At the r2SCAN level, HfTiAs (space group I4/mmm) shows a computed energy gap of 0.00 eV.

At the PBEsol level, the (1 1 0) surface plane of TiFeCoSn (space group F-43m) (6.3 Å film) (remark: doubtful) shows a γ_surf of 1.97 J m⁻².

At the LDA level, RbIn4I5 (space group I4/m) shows a mean atomic volume of 39.4 A^3/atom.

According to r2SCAN+SOC, a neutral Si vacancy (next to 2 Si and 2 Te) in a sheet of Si2Te (24-atom cell) (remark: doubtful) has an E_vac − E_F of 4.16 eV.

At the PBEsol level, the (1 0 0) surface plane of Zr4Mn (space group I4/m) (11.7 Å film) shows an E_vac − E_F of 3.52 eV.

According to PBEsol, the (010) surface of double perovskite Ca2FeOsO6 (space group P21/c) (8.3 Å film) (remark: doubtful) has a γ_surf of 1.30 J m⁻².

At the r2SCAN level, C40 vanadium disilicide (space group P6222) shows a D(E) averaged from about 0.4 eV below to about 0.4 eV above E_F of 0.441 states/eV per atom.

According to LDA (VWN), a neutral Mg interstitial in MgYZn4 (space group P6/mmm) (36-atom cell) has a D(E) averaged from about 0.4 eV below to about 0.4 eV above E_F of 0.471 states/eV per atom.

According to SevenNet-0 (machine-learned potential), Fe2Pt4Pd3 (space group C2/m) has a bulk modulus B of 184 GPa.

At the HSE06 level, the (110) surface of Ag2CuAl (space group P4mm) (8.5 Å film) shows an E_vac − E_F of 4.35 eV.

At the r2SCAN level, the (10-10) surface plane of La6In2Al (space group P-62m) (14.6 Å film) shows a D(E) averaged from about 0.2 eV below to about 0.2 eV above E_F of 1.342 states/eV per atom.

According to vdW-DF-C09, the (0 0 1) surface plane of Co2PtNi8 (space group C2/m) (5.4 Å film) has a D(E) averaged from about 0.2 eV below to about 0.2 eV above E_F of 1.490 states/eV per atom, a spin polarization near E_F of -70.87 % and a largest single-site spin moment (m_max) of 1.968 μ_B.

At the HSE06 level, the (110) surface of NbCrN (space group P4/nmm) (4.2 Å film) shows an E_vac − E_F of 3.78 eV.

According to rVV10, VNi12Ga3 (space group P4/mmm) has a D(E) averaged from about 0.4 eV below to about 0.4 eV above E_F of 0.857 states/eV per atom, a spin polarization near E_F of -14.37 % and a largest single-site spin moment (m_max) of 0.266 μ_B.

At the r2SCAN level, the (1 0 0) surface plane of Co2Pd2Ni5 (space group C2/m) (10.2 Å film) shows an E_vac − E_F of 4.44 eV.

According to LDA, Ni5SbGe2S8 (space group I-4m2) (far pair) has a D(E) averaged from about 0.4 eV below to about 0.4 eV above E_F of 0.679 states/eV per atom.